We ran r²SCAN+rVV10 on Tl2AuAsSe4 (space group #5) and found that its principal EFG component Vzz at the Au site is -34.5 ×10²¹ V/m², its EFG asymmetry (Au) is 0.12, its size of the Au NMR quadrupolar coupling CQ is 456 MHz and its highest zero-field quadrupole resonance frequency of the Au nuclei is 229 MHz.
We ran DFT (r2SCAN) on FeB2 (space group Pnma) and found that its m* (hole polaron) is 1.0 m_0.
We ran r²SCAN with HSE06 band edges on interstitial In in cubic In2O3 (optimal growth conditions for forming the defect) (remark: further charges may be stable) and found that its energy of defect formation with the Fermi level at the gap centre is -0.27 eV.
We ran r²SCAN+rVV10 on the 193Ir Mössbauer spectrum of IrTe2Br (space group #160) and found that its Mössbauer quadrupole splitting of iridium is 2.83 mm/s, its principal EFG component Vzz at the Ir site is 18.3 ×10²¹ V/m² and its EFG asymmetry (Ir) is 0.00.
We ran r²SCAN with HSE06 band edges on PtSn2 deposited on InP(001) (remark: this method failed its lab check) and found that its Schottky barrier to the conduction band is 0.55 eV and its Schottky barrier to the valence band is 0.79 eV.
When EuCoF6 (space group #2) is calculated with r²SCAN+U, the me* is 48.00 m_0.
When CrNi5 (space group #38) is calculated with DFT (r2SCAN), the saturation magnetic polarisation Js is 0.53 T and the spin polarization at the Fermi level is -68 %.
When Rb3Ag2CuCl8 (space group #12) is calculated with r²SCAN+U+rVV10, the average net Bader charge per Rb atom is 0.87 e, the average net Bader charge per Ag atom is 0.65 e, the average net Bader charge per Cu atom is 0.92 e and the average net Bader charge per Cl atom is -0.60 e.
When Na4LiNp3N8 (space group R-3m) is calculated with DFT (r2SCAN), the energy above the convex hull is 78 meV/atom.
When electrons in hexagonal Sb2Te (space group P-3m1) is calculated with r²SCAN + spin-orbit coupling (remark: The undoped crystal's own electrons and holes change the coefficient by 10 μV/K or more up to 10¹⁹ per cm³ at 300 K, up to 10²⁰ at 600 K and up to 10²⁰ at 900 K, and the second set's often at heavier doping and lower temperature too. Those values, of which some even have their sign reversed, hang on the gap, and on giving electrons and holes the same relaxation time. r2SCAN can close a real gap), the S (300 K, doping 1e+18 cm⁻³) is 18 μV/K and the S (300 K, doping 1e+21 cm⁻³) is -43 μV/K.
We ran hybrid DFT (HSE06) on a H interstitial in MgGa2SnAs4 (space group #121) and found that its (+/-) level relative to the valence band maximum is 0.97 eV and its (+/-) level's depth below the conduction band minimum is 0.20 eV.
When the 193Ir Mössbauer spectrum of BaIr2In8 (space group C2/m) is calculated with DFT (r2SCAN), the Mössbauer quadrupole splitting of iridium is -0.40 mm/s, the principal EFG component Vzz at the Ir site is -2.39 ×10²¹ V/m² and the EFG asymmetry (Ir) is 0.70.
When IrGa2Sn (space group Cmcm) is calculated with DFT (r2SCAN), the principal EFG component Vzz at the Ir site is 11.9 ×10²¹ V/m², the EFG asymmetry (Ir) is 0.78, the size of the Ir NMR quadrupolar coupling CQ is 235 MHz and the highest zero-field quadrupole resonance frequency of the Ir nuclei is 129 MHz.
When RhIrPt14 (space group #38) is calculated with DFT (r2SCAN), the EFG asymmetry (Rh) is 0.07, the principal EFG component Vzz at the Ir site is 2.14 ×10²¹ V/m², the EFG asymmetry (Ir) is 0.44, the size of the Ir NMR quadrupolar coupling CQ is 42.2 MHz and the highest zero-field quadrupole resonance frequency of the Ir nuclei is 21.8 MHz.
We ran r²SCAN + spin-orbit coupling on CrPd14Sn (space group #123) and found that its local orbital moment on Cr for spin quantisation along the c axis is 0.026 μ_B and its orbital magnetic moment of chromium with spins along the a axis is 0.034 μ_B.
When the 197Au Mössbauer spectrum of Rb6AuBr3Cl2 (space group C2/m) is calculated with r²SCAN+rVV10, the Mössbauer quadrupole splitting of gold is 0.14 mm/s, the principal EFG component Vzz at the Au site is 1.30 ×10²¹ V/m² and the EFG asymmetry (Au) is 0.50.
When RhPdPtSn (space group Pmmm) is calculated with DFT (r2SCAN), the EFG asymmetry (Rh) is 0.07.
We ran r²SCAN with HSE06 band edges on Er3Si5 on InAlAs2(001) (remark: this method failed a lab check: a barrier's change between two contacts on one III–V crystal; this method failed a lab check: a barrier's change between two nitrides or other such compounds on Si or Ge; 4f levels left out) and found that its Schottky barrier to the conduction band is 0.53 eV and its Schottky barrier to the valence band is 0.83 eV.
When the 197Au Mössbauer spectrum of LaMg2AuGe (space group #107) is calculated with DFT (r2SCAN), the Mössbauer quadrupole splitting of gold is -1.79 mm/s, the principal EFG component Vzz at the Au site is -16.8 ×10²¹ V/m² and the EFG asymmetry (Au) is 0.00.
We ran r²SCAN+rVV10 on Cs2IrCl2F4 (space group #139) and found that its size of the Ir NMR quadrupolar coupling CQ is 924 MHz and its highest zero-field quadrupole resonance frequency of the Ir nuclei is 462 MHz.
We ran r²SCAN + spin-orbit coupling on hole carriers in Bi2MgTe4 (space group #166) (remark: The undoped crystal's own electrons and holes change the coefficient by 10 μV/K or more up to 10¹⁸ per cm³ at 300 K, up to 10¹⁹ at 600 K and up to 10²⁰ at 900 K, and the second set's often at heavier doping and lower temperature too. Those values, of which some even have their sign reversed, hang on the gap, and on giving electrons and holes the same relaxation time. r2SCAN usually makes a gap too narrow. HSE06 gives these bands a gap of 0.16 eV) and found that its S (900 K, doping 1e+19 cm⁻³) is 1 μV/K.
When Rb2HgZn2Se4 (space group C2/m) is calculated with r²SCAN+rVV10, the size of the Hg NMR quadrupolar coupling CQ is 421 MHz and the highest zero-field quadrupole resonance frequency of the Hg nuclei is 211 MHz.
We ran r²SCAN + spin-orbit coupling on C6H20CuMnO16 (space group P-1) and found that its magneto-crystalline anisotropy energy density K_MCA is 0.015 MJ/m³ and its magnetic anisotropy energy (MAE) is 0.017 meV per magnetic atom.
We ran r²SCAN + spin-orbit coupling on Li8CoO6 (space group #185) and found that its local orbital moment on Co for spin quantisation along the c axis is 0.037 μ_B and its orbital magnetic moment of cobalt with spins along the a axis is 0.038 μ_B.
When Ag2HgTeBr2 (space group #36) is calculated with r²SCAN+rVV10, the EFG asymmetry (Ag) is 0.17, the principal EFG component Vzz at the Hg site is -55.5 ×10²¹ V/m², the EFG asymmetry (Hg) is 0.14, the size of the Hg NMR quadrupolar coupling CQ is 519 MHz and the highest zero-field quadrupole resonance frequency of the Hg nuclei is 260 MHz.
When V3PtC (space group #221) is calculated with DFT (r2SCAN), the Weiss temperature is -34 K.
We ran GW (G₀W₀@r²SCAN) on GaCr(BO3)2 (space group #148) and found that its energy separation between the spin-up and spin-down conduction band minima is 0.33 eV.
When HgGa2Cl8 (space group #12) is calculated with r²SCAN+rVV10, the principal EFG component Vzz at the Hg site is -8.34 ×10²¹ V/m², the EFG asymmetry (Hg) is 0.48, the size of the Hg NMR quadrupolar coupling CQ is 78.1 MHz and the highest zero-field quadrupole resonance frequency of the Hg nuclei is 40.5 MHz.
When CuAu2PS4 (space group P1) is calculated with DFT (r2SCAN), the Cu a-axis RMS displacement at 298 K is 0.133 Å, the root mean square displacement (RMSD) of Cu along the crystallographic b axis at 298 K is 0.165 Å, the 298 K rms displacement ⟨u_c²⟩^(1/2) of copper atoms is 0.125 Å, the Au a-axis RMS displacement at 298 K is 0.128 Å, the root mean square displacement (RMSD) of Au along the crystallographic b axis at 298 K is 0.133 Å and the 298 K rms displacement ⟨u_c²⟩^(1/2) of gold atoms is 0.135 Å.
When conduction-band electrons in ScNiSi3 (space group #65) is calculated with r²SCAN + spin-orbit coupling (remark: The undoped crystal's own electrons and holes change the coefficient by 10 μV/K or more up to 10²¹ per cm³ at 300 K, up to 10²¹ at 600 K and up to 10²¹ at 900 K, and the second set's often at heavier doping and lower temperature too. Those values, of which some even have their sign reversed, hang on the overlap, and on giving electrons and holes the same relaxation time), the S (600 K, doping 1e+18 cm⁻³) is 5 μV/K, the S (600 K, doping 1e+19 cm⁻³) is 5 μV/K, the S (600 K, doping 1e+20 cm⁻³) is 5 μV/K and the S (600 K, doping 1e+21 cm⁻³) is 7 μV/K.
We ran DFT (r2SCAN) on Th3SnN3 (space group #12) and found that its EFG asymmetry (Sn) is 0.23.
We ran r²SCAN + spin-orbit coupling on VIrPt2 (space group #123) and found that its magneto-crystalline anisotropy energy density K_MCA is 1.60 MJ/m³ and its magnetic anisotropy energy (MAE) is 0.58 meV per magnetic atom.